First-principles data

crystal, symmetry, case, theory, remark, result
orthorhombic PtNiGe2(100) slab, "Pmn2_1, #31", 3.6-Å-thick slab, vdW-DF-cx, -, work function φ 5.0 eV
monoclinic NiAlF5, "C2/m, #12", "point defect Ge_{Al}, on 1 of 4 sublattice sites", HSEsol, doubtful, calculated widest gap in the density of states around EF 3.063 eV
orthorhombic IrCo2Ag(110) slab, "Pmmm, #47", 4.3-Å-thick slab, PBEsol, -, work function φ 5.1 eV
rhombohedral ZrTaC2(11-20) slab, "R-3m, #166", 4.8-Å-thick slab, LDA, doubtful: it includes the strain energy of another functional's geometry, surface formation energy 4.0 J/m²
HfTiSi4, F222, "(110) surface, 4.3 Å film", PBE, -, N(E) within ~0.2 eV of EF 0.495 states/eV per atom
SrSnP, -, "(001) thin film, ~9 Å thick, indexed on the ordered crystal's axes", PBEsol, -, N(E) within ~0.2 eV of EF 0.478 states/eV per atom
orthorhombic ordered Ta0.25Nb0.75O2, "Cmmm, #65", "point defect N_{O} (site 2 of 3), on 1 of 16 sublattice sites", PBE, -, "a-axis length 6.926 Å; b-axis lattice constant 6.962 Å; unit-cell parameter c 5.984 Å; doped-site bond distance d_avg, averaged over the 3 nearest neighbours 2.008 Å; ΔV/V (per-atom volumes) 0.179 %"
monoclinic WMo3SeSTe6, "Pm, #6", -, HSE03, doubtful: it includes the strain energy of another functional's geometry, mixing energy relative to WMo3Se2Te6 and WMo3S2Te6 in the Pm structure -0.881 meV per atom
zinc-blende MgSe, F-43m, "In substituting for Mg, 1 in 27", PBEsol, -, "a-axis length 5.957 Å; doped-site bond distance d_avg, averaged over the 4 nearest neighbours 2.729 Å; ΔV/V (per-atom volumes) 1.032 %"
tetragonal Fe2CoPd(110) slab, "P4/mmm, #123", 3.8-Å-thick slab, PBEsol, -, magnetic moment 2.0 Bohr magnetons per atom
tetragonal Fe4Co(001) slab, "I4/mmm, #139", 14.1-Å-thick slab, PBEsol, doubtful, extent of the slab's atomic coordinates along the surface normal 12.64 Å
orthorhombic WMo3Se2Te6, "Pmm2, #25", "point defect H_{i}⁰, 24-atom supercell, referenced to the pure elements", r²SCAN+rVV10, doubtful: it includes the strain energy of another functional's geometry, E_form 0.6 eV
trigonal ordered Mg0.5Zn0.5O(11-20) slab, "P3m1, #156", 9.8-Å-thick slab, revPBE, -, ionization energy 5.6 eV
tetragonal CoNiAl2, "I4/mmm, #139", -, PET-OMat-S (machine-learned potential), -, formation energy per atom -0.6 eV per atom
tetragonal Hf4CP4(100) slab, "I4/mmm, #139", 9.1-Å-thick slab, PBEsol, -, electron affinity (EA) 4.3 eV
TaWMoSi6, Fmm2, -, r2SCAN, -, a-axis length 4.571 Å; b-axis lattice constant 7.912 Å; unit-cell parameter c 13.70 Å
monoclinic Ta2NbTe6(010) slab, "C2/m, #12", 5.4-Å-thick slab, PBEsol, -, work function φ 5.1 eV
AsSbSTe2, -, "point defect V_{S}⁰ in a sheet, +1.5% in-plane biaxial strain, 35-atom supercell", PBE, doubtful, electron affinity (EA) 4.9 eV
tetragonal TaAs(110) slab, "I4_1md, #109", 6.1-Å-thick slab, PBEsol, -, surface formation energy 2.1 J/m²
Si-II, -, "point defect V_{Si}⁰, cell size N_atoms = 32", PBE, "doubtful: the k-mesh, or the interpolation on it, may be too coarse", N(E) within ~0.4 eV of EF 0.366 states/eV per atom
rhombohedral Hg5SSe2Te2(11-20) slab, "R3m, #160", 4.5-Å-thick slab, PBE, -, electron affinity (EA) 4.1 eV
orthorhombic Ni2GaSb(100) slab, "Pmn2_1, #31", 5.4-Å-thick slab, LDA, -, work function φ 4.8 eV
NbVO5, P2/m, -, r2SCAN, doubtful, avg. NN distance rNN 1.775 Å
SnSi3CGe3, Cm, "(010) surface, 5.8 Å film", PBEsol, -, surface formation energy 1.1 J/m²